First-principles data

With r²SCAN, we obtain for Sr2PtSbO6 (C2/m) (at 600 K) a lattice contribution to the thermal conductivity parallel to a of 2.1 W m-1 K-1, a phonon thermal conductivity along b of 2.8 W m-1 K-1 and a LTC along the c-axis of 3.2 W m-1 K-1.
Calculations on TlErSe2 (R-3m, rhombohedral) (300 K) with r²SCAN+rVV10 yield a lattice component of thermal conductivity (κ_l) of 1.6 W m-1 K-1, an isotopically pure lattice thermal conductivity of 1.6 W m-1 K-1, a κ_L at 100 nm grain size of 1.2 W m-1 K-1, a lattice thermal diffusivity α_L of 1.1 mm²/s, an isochoric volumetric heat capacity of 1.45 MJ/(m³ K) and a heat-capacity-weighted phonon–phonon linewidth in per cent of frequency of 2.5.